Simulation summary

Formula & Symmetry & System & Method & Computed band gap [eV] & measured \\
\hline
Cs4BeP2 (cesium beryllium phosphide) & R-3m & (11-20) facet, film thickness 9.0 Å & PBEsol & 0.6 & - \\
Au12In3Sb (gold indium antimonide) & Fmm2 & - & HSE06 & 0.0 & - \\
Zr-Zn-In compound Zr4ZnIn & C2/m & (100) facet, film thickness 14.6 Å & HSE06 & 0.0 & - \\
La2Cu2GeSn & P-6m2 & - & PBEsol & 0.0 & - \\
TiMoC (titanium molybdenum carbide) & R3m & (11-20) facet, film thickness 4.5 Å & HISS & 0.0 & - \\
BiSb3Ge2O10 & P1 & - & PBEsol & 2.3 & - \\
W-Mo compound WMo8 & I4/mmm & - & PBEsol & 0.0 & - \\
Y-Co compound Y3Co & Pnma & - & HSE06 & 0.0 & band gap = 0 eV (a metal, no gap) \\
Sr-Pt-Pd compound Sr6Pt2Pd & - & (10-10)-oriented film, ca. 13 Å thick, in the ordered crystal's own setting, outermost Pt sites occupied by Cu & HSE06 & 0.0 & - \\
Bi5SbS3Te6 & Cm & - & HSE06+D3(BJ) & 0.8 & - \\
Sc-Mn-Ga compound ScMn2Ga4 & I4/mmm & - & PBEsol+DMFT & 0.0 & - \\
CrNbCN & R3m & (11-20) surface, 6.1 Å film & HSE06 & 0.0 & - \\